First-principles data

Q: What does r2SCAN+rVV10 give for the band of the Si-O stretch of OH bonded to Hf and Si (one mode per cell) at the reacting site before the step O-HfCl3* + H2Se → O-HfCl2(SeH)* + HCl (earlier: HfCl4 binds at O-H and loses Cl as HCl) on SiO<sub>2</sub>(101) (α-cristobalite, 4.9 single silanols/nm²) (A<sub>cell</sub> = 1.6 nm²)?
A: The mean length of the stretching bonds is 1.675 Å and the Cartesian force constant between the bond's two atoms (along the bond) is 18.7 eV/Å².